{"formula": "non-polar orthorhombic Hf₀.₅Zr₀.₅O₂ (space group Pbcn) co-doped with 6.25 cat.% Y and 6.25 cat.% Ta", "case": "coherent with the (001) plane of the polar phase at 0% biaxial strain, in its own most stable orientation, one SQS supercell (Hf₁₄Zr₁₄Y₂Ta₂O₆₄)", "xc": "r2SCAN", "remark": "not checked against measurements", "total energy difference with respect to the Pca2_1 ferroelectric film [meV per formula unit]": 54.5}
{"formula": "interstitial P in amorphous Ta₅₀C₂₅N₂₅", "case": "initial guess: largest voids, structure relaxed, mean across sites", "xc": "RPBE on r2SCAN geometries", "remark": "not checked against measurements; a learned potential made the glass; the glass settled further at some sites", "E_sol (ref. bulk P) [eV]": 0.42}
{"formula": "2H-MoSe2", "sg": "P63/mmc", "case": "I on Se's site", "xc": "DD-RSH-CAM", "remark": "not converged with the cell's size; this method missed its lab check on levels", "full width at half maximum of the emission band at 300 K for hole capture at charge 0 [eV]": 0.19}
{"formula": "monoclinic gallium oxide", "case": "nitrogen-on-oxygen substitution paired with a gallium vacancy, Ga site with 4 O neighbours at a mean 1.84 Å and O site with 3 Ga neighbours at a mean 1.87 Å, magnetic moment 0 μ_B at q = +2 and 1 μ_B at q = +1", "xc": "HISS", "remark": "one charge is never the lowest (negative U); the same atoms are lower as another defect; it has rearranged away from the named sites; the host also self-traps holes; such values missed their lab check", "full width at half maximum of the emission band at 0 K for hole capture at charge +1 [eV]": 0.66}
{"formula": "reaction Mo((CH3)3CN)2(N(CH3)2)2* → Mo((CH3)3CN)2(N(CH3)2)* + N(CH3)2* on Si-terminated tetragonal MoSi2(112) precovered with 19.4 Mo per nm²", "case": "1.65 nm² surface supercell", "xc": "harmonic transition-state theory on RPBE//rev-vdW-DF2", "remark": "no saddle, as the path falls straight to the products; may be too fast, as any rise to the separated fragments isn't counted", "log10 of the probability of reaction per surface impingement from the gas at 300 °C": 0.0}
{"formula": "Si-doped GaAlAs₂ (P-4m2, 3.12% of Al sites substituted, 3.4×10²⁰ cm⁻³)", "case": "non-SOC calculation, ordered alloy host at its undoped r2SCAN lattice constants, periodic neutral impurity array", "xc": "r2SCAN", "remark": "the same calculation in HSE06 missed its lab check", "calculated ΔEg on doping (host-like band edges) [eV]": -0.017}
{"formula": "clean Cu₂O(111) slab", "case": "C atom (in C13H17HfO; bonded to 3 H and C; one of 2 alike) of reacted Hf(MeCp)2Me(OMe) (split into C13H17HfO (on O) and CH3 (on Cu)), surface concentration Γ = 0.81 nm⁻²", "xc": "r2SCAN ΔSCF on r2SCAN+rVV10 geometries", "remark": "its lab check passed, but had no case like this; another termination may be more stable; the surface is metastable, as it has a lower form; includes a rearrangement of the slab; other products may be lower", "C 1s core-level binding energy (CLBE, from the surface's pre-adsorption vacuum level, aligned to one measured peak) [eV]": 290.16}
{"formula": "a-In–Ga–Zn–O with cation ratio In:Ga:Zn = 3:2:1", "case": "Ga atom (neighbours O at 1.80, 1.81, 1.82 and 1.84 Å; nearest metal Zn at 3.01 Å; 3.75 Å from the defect) at an O vacancy (charge +2; the missing O was bonded to 1 In and 2 Ga; nearest metals In at 2.2 Å, Ga at 2.4 Å, Ga at 3.2 Å, In at 3.7 Å and Ga at 3.8 Å)", "xc": "HSE06 on r2SCAN geometries", "remark": "such values missed their lab check; a learned potential made the glass", "gallium-71 quadrupolar coupling C_Q [MHz]": -10.7, "asymmetry parameter η of the electric field gradient tensor": 0.73}
{"formula": "Co on Co(0001) by thermal ALD, Co(Me-amd)2/CH₃CH(CH₃)OH", "case": "doses: 10 Pa for 2 s then 100 Pa for 10 s, with 5 s purges, Me-amd: N,N'-dimethylacetamidinate", "xc": "a mean-field microkinetic model on r2SCAN+rVV10//rev-vdW-DF2 (worse than guessing on published processes)", "remark": "this model missed its lab check; the model has no sink for the precursor's carbon, so any that stays limits growth; the precursor may be bound too weakly, as this method favours another spin; saturation is unsure, as dense layers rebuild the surface; no growth of Co, with solid C favoured; that may be false, as this functional puts deposition too far uphill", "net Co growth per cycle at 100 °C [atoms/nm²]": 0.0054, "net Co growth per cycle at 200 °C [atoms/nm²]": 0.00, "net Co growth per cycle at 300 °C [atoms/nm²]": 0.00, "net Co growth per cycle at 400 °C [atoms/nm²]": 0.00}
{"formula": "amorphous Al₂O₃ with a surface OH density of 7.2 nm⁻²", "case": "N atom (bonded to C and Mo; accepting an H bond from O; one of 2 alike) of intact adsorbed Mo(NtBu)2(NMe2)2, surface concentration Γ = 0.45 nm⁻²", "xc": "HSE06 ΔSCF on r2SCAN+rVV10 geometries", "remark": "its lab check passed, but had no case like this; one small patch, and a learned potential made the glass; the surface is metastable, as it has a lower form; at best metastable, as a reacted form is lower; a bond of the surface opens", "N 1s core-level binding energy (CLBE, from the surface's pre-adsorption vacuum level, aligned to one measured peak) [eV]": 402.96}
{"formula": "cobalt disilicide", "sg": "#225", "case": "random substitution of cobalt by platinum, c = 12.1/100 per lattice site, or 36% relative to Co sites only", "xc": "r2SCAN on PBEsol geometries", "DOS at EF [states/(eV atom)]": 0.25}
{"formula": "the reaction Rh(Me-amd)(CO)* → Rh(Me-amd)* + CO* on Si-terminated MnP-type RhSi(011) (axes b < a < c) precovered with 15.2 Si per nm²", "case": "1.58 nm² cell, Me-amd: N,N'-dimethylacetamidinate", "xc": "optB88-vdW//rev-vdW-DF2", "remark": "this method puts whole depositions too far uphill; the surface itself rearranges; an adsorbed state may be short-lived", "ΔE of reaction with adsorbates at infinite separation [eV]": 0.52}